## Ta2NiS5 (Cmcm), -0.5% biaxial strain in the (010) plane
PET-OMAD-S+D3(BJ) (machine-learned potential) results
lowest optical phonon at the zone centre (negative if imaginary): 42.38 cm⁻¹

## PdAg3Cu2Sn2 (Pm, #6)
PET-MAD-S 1.6 (machine-learned potential) results
lowest optical phonon at the zone centre (negative if imaginary): 64.54 cm⁻¹